Q: What does PET-MAD-S 1.6 (machine-learned potential) give for Pt3Pd3Nb2 (space group C222)?
A: The cell volume per atom is 16 A^3/atom.

Task: estimate the r²SCAN+D3(BJ) result for alpha-elemental nitrogen (space group Pa-3) (P = 1.5 GPa).
Answer: cell volume per atom 17 A^3/atom

Q: What does DFT-LDA give for Zn4CuNi2 (space group I4/mmm)?
A: The cell volume per atom is 13 A^3/atom.

Task: estimate the EAM (force field) result for Ta3Pt (space group Pm-3n).
Answer: cell volume per atom 18 A^3/atom